formula  case  functional  remark  intrinsic coercive field from the path's steepest slope (forward) [MV/cm]  intrinsic coercive field from the path's steepest slope (backward) [MV/cm]
Pca2₁ HfO2 with 3.12% Be on cation sites, compensated by vacancies on 1.56% of O sites  biaxially strained (0%) (111) film, single Hf31BeO63 SQS, coherent polarization reversal through the tetragonal structure  GGA-PBEsol  the same calculation in r2SCAN+rVV10 missed its lab check; the tetragonal structure is distorted; real films switch at far lower fields  14.5  12.9